Simulation summary

scalar-relativistic r²SCAN predicts that an isolated pair of neutral Zr and Pt atoms (lowest electronic state found, head-on collision, by centre-of-mass energy) (remark: not checked against measurements) has a minimum interatomic separation R_min in a collision at 300 eV of 0.954 Å, a minimum interatomic separation R_min in a collision at 1000 eV of 0.720 Å and a minimum interatomic separation R_min in a collision at 3000 eV of 0.527 Å.
r2SCAN gives an O atom (bonded to 2 Ga and 1 Zn; 3.13 Å from the defect) at interstitial H (charge +1; as a hydroxyl; nearest metals Zn at 2.3 Å, Zn at 2.4 Å, In at 2.5 Å, Ga at 2.7 Å and Ga at 3.4 Å) in amorphous InGaZnO4 of low density (5.53 g/cm³) (remark: not checked against measurements; a learned potential made the glass; without the cell's charged background, about 0.2 eV higher per unit of positive charge; with the core hole its sign may differ) a ΔEB(O 1s, initial state) with respect to the pristine-film O average of 0.41 eV and a defect-induced initial-state shift in the O 1s binding energy of the same atom of -0.06 eV.
transition-state theory on ωB97M-V//r²SCAN+rVV10 gives bis(acetylacetonato)dicarbonylruthenium adsorbed on SiOCH model surface of methylated a-SiO2 (2.8 Si-CH3/nm², 1.4 OH/nm²) (1.45 nm² cell, gas at 10 Pa) (remark: not checked against measurements; one patch of a glass that a learned potential made; the slab may have a lower form) a lg θeq for molecular adsorption at 250 °C, with no reactions considered of -5.3.
r²SCAN+rVV10 predicts that a (001) superlattice of rutile TiO2 and GeO2 (3 and 3 cation planes in turn, stress-free, space group Amm2) (remark: not checked against measurements) has a mean titanium–ligand distance of 1.941 Å, a length of the shortest bond to any titanium atom of 1.882 Å, a Ti effective coordination number of 5.9, a maximum titanium offset with respect to its site in the ideal structure of 0.15 Å, a mean germanium–ligand distance of 1.900 Å and a length of the shortest bond to any germanium atom of 1.885 Å.